Simulation summary

Task: estimate the GGA-PBEsol result for ZnZr4C2Sb (P-6m2, No. 187) (on the lattice of Zr4SnC2Sb).
Answer: near-Fermi-level density of states (DOS, window half-width ≈ 0.2 eV) 0.580 states/eV per atom